| Formula | Symmetry | Theory | Remark | net magnetic moment μ [μB per atom] |
|---|---|---|---|---|
| beta-RbCrCl3 | C2/m, No. 12 | DFT-PBE | - | 0.00 |
| B1 C1 Th3 | C2/m, No. 12 | DFT-r2SCAN | - | 0.00 |
| Br2 Ge1 H6 Si1 | Pc, No. 7 | r2SCAN+D4 | - | 0.00 |
| Te3 Y2 | P-31m, No. 162 | DFT-PBE | - | 0.00 |
| C4 Hf3 Ta1 | Pm-3m, No. 221 | DFT-r2SCAN | - | 0.00 |
| Cu2 S4 Ti1 Zn1 | P222, No. 16 | DFT-r2SCAN | - | 0.00 |
| Ba1 Cr1 O6 Te1 | C2, No. 5 | r2SCAN+U | - | 0.00 |
| O8 Pt3 Sr2 | C2/m, No. 12 | DFT-r2SCAN | - | 0.00 |
| RbKV2H6 | P-6m2 | r2SCAN+rVV10 | - | 0.00 |
| Lu3Ni2TaO9 | P212121 | r2SCAN+U | - | 0.00 |
| O12 Sr3 Ta2 V2 | P4/mmm, No. 123 | r2SCAN+U | - | 0.11 |
| Ba2 Br6 Sn1 | Pnma, No. 62 | HSEsol | - | 0.00 |
| K1 S2 Sc1 | R-3m, No. 166 | r2SCAN+rVV10 | - | 0.00 |
| Ca2 Li1 Si3 | Fmmm, No. 69 | DFT-PBE | - | 0.00 |
| Ag2 Ga6 Sr3 Zn4 | I4/mmm, No. 139 | DFT-r2SCAN | - | 0.00 |
| RbNaCrO4 | I-4 | DFT-r2SCAN | - | 0.00 |
| As2 B1 Mo1 O9 | P4cc, No. 103 | r2SCAN+U | the magnetic order is undecided | 0.00 |
| Hg1 In2 Se4 | P3m1, No. 156 | r2SCAN+rVV10 | - | 0.00 |
| Li4CuO2F3 | C2/m | r2SCAN+rVV10 | - | 0.00 |
| TlTaN2 | R-3m | r2SCAN+rVV10 | - | 0.00 |
| Mg4 Mo3 O13 | P-43m, No. 215 | DFT-PBE | - | 0.00 |
| Cu1 Eu1 P1 | P63/mmc, No. 194 | DFT-r2SCAN | - | 2.34 |
| Br1 Fe1 O1 | I212121, No. 24 | DFT-PBE | - | 0.00 |
| Li2 O6 Si1 Te1 | C2221, No. 20 | r2SCAN+rVV10 | - | 0.00 |